{"formula": "L12 AuCu3", "xc": "DFT (r2SCAN)", "N(E) within ~0.4 eV of EF [states/eV per atom]": 0.283}
{"formula": "HfWSi", "sg": "Pnma, #62", "xc": "LAK", "N(E) within ~0.4 eV of EF [states/eV per atom]": 0.346}
{"formula": "V7Ge", "sg": "I4/mmm", "xc": "DFT (LDA)", "N(E) within ~0.4 eV of EF [states/eV per atom]": 1.281}
{"formula": "WC-type MoN", "sg": "P-6m2", "case": "Br substituting for N, 12.5% Br", "xc": "BEEF-vdW", "N(E) within ~0.4 eV of EF [states/eV per atom]": 0.432}